DFT results

DD-r2SCAN gives the complex formed by a substitutional F impurity at the O site and H in an interstitial position in theta-Al<sub>2</sub>O<sub>3</sub> (lowest formation energy configuration for each q) (remark: not checked against measurements) an ε(0/2-) − E<sub>v</sub> of 7.92 eV, a pressure coefficient of the (0/-2) transition level relative to the valence band maximum of 15 meV/GPa and a d(E<sub>C</sub> − E<sub>T</sub>)/dp, 0/-2 level of 30 meV/GPa. RPBE predicts that interstitial N in MnP-type NiSi in Pnma (in the lowest form on its migration path) (remark: a rival form or path lies close; not checked against measurements) has a P<sub>min</sub>, lowest principal value of the elastic dipole tensor P<sub>ij</sub> (P > 0 for expansion) of 6.5 eV, an intermediate eigenvalue of the elastic dipole tensor (positive for lattice expansion) of 8.7 eV and an elastic dipole tensor, max. principal value (> 0 for expansion) of 13.5 eV. rev-vdW-DF2 gives Au on N's site in free-standing monolayer h-BN (remark: the electrons may not be bound; the conduction band edge is a weakly bound state; such values missed their lab check) an E<sub>c</sub> − ε(0/-) of 0.04 eV. harmonic transition-state theory on optB88-vdW//rev-vdW-DF2 gives the conversion of adsorbed WO<sub>2</sub>(CH<sub>3</sub>)Cl and adsorbed hydrogen into adsorbed WO<sub>2</sub>Cl and adsorbed CH<sub>4</sub> on W(110) (remark: the same calculation in rev-vdW-DF2 missed its lab check on barriers; the saddle is only one stage's, and another may be higher; DFT didn't follow the whole path) a log10(k<sub>f</sub>/s⁻¹) at 200 °C, per site at unit coverages of -2.3, a log10(k<sub>f</sub>/s⁻¹) at 300 °C, per site at unit coverages of 0.3, a log10(k<sub>f</sub>/s⁻¹) at 400 °C, per site at unit coverages of 2.2 and a log10 of the reverse reaction rate per site in s⁻¹ at unit coverages and 300 °C of 0.7. optB88-vdW//rev-vdW-DF2 gives the reaction SiCl2F* → SiClF* + Cl* on Si-terminated PtSi(011) (axes b < a < c) (remark: the same calculation in rev-vdW-DF2 missed its lab check) a barrier height from the adsorbed reactant to the transition state of 0.38 eV. rev-vdW-DF2 gives dmap adsorbed on Si-terminated NiSi2(111) (dmap: 1-dimethylamino-2-propoxide) a shortest O-Si distance (adsorbate O, surface Si) of 1.68 Å, a shortest N-Si distance (adsorbate N, surface Si) of 2.17 Å, a maximum C-C bond length within the adsorbate of 1.54 Å, a carbon–oxygen bond length in the adsorbate of 1.44 Å and a d<sub>max</sub>(C-N) within the adsorbate of 1.50 Å. HSE06 (relaxed in HSE06) predicts that N on O's site in amorphous In-Zn oxide (In:Zn = 1:3) (at an O site originally bonded to Zn at 1.98 Å, Zn at 2.03 Å, Zn at 2.04 Å, In at 2.06 Å) (remark: a learned potential made the glass; not checked against measurements, and a related check on crystals missed; one site in one model) has an O vacancy filling energy relative to ½N<sub>2</sub> (q = 0 empty, q = -1 filled, E<sub>F</sub> at the CBM, negative if exothermic) of 1.14 eV and an O vacancy filling energy relative to ½N<sub>2</sub> (q = +2 empty, q = -1 filled, E<sub>F</sub> at the CBM, negative if exothermic) of 1.73 eV. transition-state theory on HSE06-D3(BJ)//r2SCAN+rVV10 gives the reaction O-[C6H15Si]* + Hf(NMe2)4 → O-Hf(NMe2)3* + [C6H15Si]NMe2 (Hf(NMe2)4 = tetrakis(dimethylamido)hafnium) at a full inhibitor layer of butyl(dimethylamino)dimethylsilane (bound by SiMe2(nBu)(NMe2) + H* → SiC6H15* + C2H7N; 2.1 per nm²) on a-SiO<sub>2</sub> with an OH site density of 4.1 sites/nm² (1.45 nm² supercell, gas pressure 10 Pa) (remark: not checked against measurements; from a constrained structure, not a true saddle; one patch of a glass that a learned potential made; the slab has a lower form; the true top may be higher; with estimated vibrations) a log10 of the surface reaction rate constant relative to the adsorbed state, k in s⁻¹, T = 250 °C of -9.8. RPBE//rev-vdW-DF2 predicts that HCOO on O-precovered Mo(110) (6.2 O/nm²) (lateral cell area: 1.12 nm²) (remark: the same calculation in rev-vdW-DF2 missed its lab check on clean surfaces) has an energy of formation from H<sub>2</sub>O(g), CH<sub>4</sub>(g) and H<sub>2</sub>(g) of 1.25 eV and an adsorption energy relative to that on the clean surface (positive = destabilized) of 0.27 eV. HSE gives P on Si's site next to interstitial O in 4H-SiC in P63mc (in its lowest form at each charge) (remark: not checked against measurements) a change in defect formation energy at -1.5% volumetric strain under hydrostatic deformation, charge state -1, Fermi level at the VBM of 156 meV, a change in defect formation energy at +1.5% volumetric strain under hydrostatic deformation, charge state -1, Fermi level at the VBM of -151 meV, a change in defect formation energy at -2% biaxial strain in the (001) plane for charge state -1, with the Fermi level at the VBM of 264 meV, a change in defect formation energy at +2% biaxial strain in the (001) plane for charge state -1, with the Fermi level at the VBM of -442 meV, a ΔE<sub>form</sub> (-1% strain, uniaxial stress ∥ [100], q = -1, E<sub>F</sub> at VBM, most stable orientation) of -14 meV and a ΔE<sub>form</sub> (+1% strain, uniaxial stress ∥ [100], q = -1, E<sub>F</sub> at VBM, most stable orientation) of -112 meV. HSE06 on r2SCAN geometries (VASP) gives interstitial Pt at the (111) extrinsic stacking fault in Ge in Fd-3m (net charge 0, measured from its minimum-energy position in the bulk) (remark: not checked against measurements) an E<sub>seg</sub> (1.7 Å from the fault midplane, coordinated by 6 Ge) of -0.154 eV. r²SCAN gives interfacial Cu in the Mo(110)/Al<sub>2</sub>O<sub>3</sub>(0001) coincidence interface (alpha polymorph of Al<sub>2</sub>O<sub>3</sub>, Al-terminated) (most stable interstitial site, one solute atom per 0.77 nm², matched at 11:4 surface cells, rotated by 7.1°, Al<sub>2</sub>O<sub>3</sub> strained by 2.4% and -3.9%) (remark: not checked against measurements; an idealized interface, with no sites tried inside the Al2O3; the cell's two interfaces act on each other across the thin layer) a ΔE<sub>seg</sub> (bulk Mo substitutional reference, negative = exothermic segregation) of -1.49 eV. LC-ωPBE-D3(BJ)/SMD//B3LYP-D4 gives the wet-etch reaction in which aqueous HF<sub>2</sub>⁻ breaks the Si-Si bond of silicon modeled as a SiH<sub>2</sub>F-SiH<sub>3</sub> cluster (3 additional explicit water molecules, 1 M etchant, associative mechanism) (remark: this method missed its lab check; no saddle was found, so a constrained structure stands in for it) a Gibbs free energy of the first transition state (Si-F bond formation) relative to the separated reactants at 25 °C of 31.3 kJ mol⁻¹. HSE predicts that the N dopant at the O site of amorphous Ga-Zn-O with cation ratio Ga:Zn = 1:2 (O site, originally CN = 3 with r(O–Ga) = 1.86, 1.87 Å and r(O–Zn) = 2.00 Å) (remark: a learned potential made the glass; not checked against measurements, and a related check on crystals missed; the RPA puts such levels lower in energy; one site in one model) has an E<sub>c</sub> − ε(+/-) of 1.20 eV. optB88-vdW on rev-vdW-DF2 geometries predicts that an ordered monolayer of the thiol C12H10S (R-SH → RS* + ½ H2, R = biphenyl-4-yl) on bare (0001)-oriented ruthenium surface (packing density 3.17 molecules/nm², 1 per supercell) (remark: not checked against measurements; noisy by about 0.05 eV) has a bare-surface work function Φ<sub>0</sub> of 5.32 eV. PBEsol ΔSCF on r2SCAN+rVV10 geometries predicts that a surface Ir atom (bonded to 9 Ir, and to C of the adsorbate; 0.1 Å above the adsorbate-free surface's top heavy atom) beside the adsorbed product of the step InMe3 → InMe2* + Me* on bare Ir(111) (coverage 0.98 per nm²) (remark: its lab check passed, but had no case like this; the product may have lower forms) has a BE(Ir 4f7/2) relative to the Fermi edge with single-line experimental calibration of 60.49 eV and a ΔBE(Ir 4f7/2) vs. the substrate peak of -0.31 eV.